Simulation summary

Within r²SCAN, gadolinium substituting for hafnium in orthorhombic HZO (HfZrO₄) [Cmmm, No. 65] is found to have a unpaired electrons outside 4f shells (charge 0) of 1 and a unpaired electrons outside 4f shells (charge -1) of 0.0.

Within r²SCAN, a substitutional erbium atom in cubic carbon (C) [Fd3̄m, No. 227] is found to have a unpaired electrons outside 4f shells (charge +2) of 1, a unpaired electrons outside 4f shells (charge +1) of 0.0, a unpaired electrons outside 4f shells (charge 0) of 1 and a unpaired electrons outside 4f shells (charge -1) of 0.0.

Erbium substituting for germanium in zinc-blende GeSi was studied in r²SCAN, where its unpaired electrons outside 4f shells (charge +1) equals 0.0, its unpaired electrons outside 4f shells (charge 0) equals 1 and its unpaired electrons outside 4f shells (charge -1) equals 0.0.

Calcium substituting for dysprosium in cubic dysprosium oxide (Dy₂O₃) [Ia3̄, No. 206] (substitutional site 8a, coordination number 6 with O ligands, mean bond length at the site 2.28 Å) was studied in r²SCAN, where its unpaired electrons outside 4f shells (charge 0) equals 1 and its unpaired electrons outside 4f shells (charge -1) equals 0.0.

Within r²SCAN, gadolinium substituting for gallium in corundum-type gallium oxide is found to have a unpaired electrons outside 4f shells (charge +1) of 1 and a unpaired electrons outside 4f shells (charge 0) of 0.0.

Gadolinium substituting for yttrium in rhombohedral yttrium oxyfluoride [R3̄m, No. 166] was studied in r²SCAN, where its unpaired electrons outside 4f shells (charge 0) equals 0.0, its unpaired electrons outside 4f shells (charge -1) equals 1 and its unpaired electrons outside 4f shells (charge -2) equals 0.0.

Erbium substituting for magnesium in magnesium oxide (MgO) was studied in r²SCAN, where its unpaired electrons outside 4f shells (charge +1) equals 0.0 and its unpaired electrons outside 4f shells (charge 0) equals 1.

Within r2SCAN+rVV10, gadolinium substituting for molybdenum in 2H-molybdenum disulfide [P6₃/mmc, No. 194] (remark: the spin is unsure) is found to have a unpaired electrons outside 4f shells (charge 0) of 1, a unpaired electrons outside 4f shells (charge -2) of 1 and a unpaired electrons outside 4f shells (charge -3) of 0.0.

Erbium substituting for lanthanum in hexagonal lanthanum oxide was studied in r²SCAN, where its unpaired electrons outside 4f shells (charge +2) equals 0.0, its unpaired electrons outside 4f shells (charge 0) equals 0.0 and its unpaired electrons outside 4f shells (charge -1) equals 1.

Within r²SCAN, gadolinium substituting for lithium in ferroelectric lithium tantalate is found to have a unpaired electrons outside 4f shells (charge +2) of 0.0 and a unpaired electrons outside 4f shells (charge +1) of 1.